DFT (PBEsol) run on SnSi (I-4m2) (remark: doubtful: it includes the strain energy of another functional's geometry) finished: energy of mixing from Sn and Si in the I41/amd structure = 195.3 meV/atom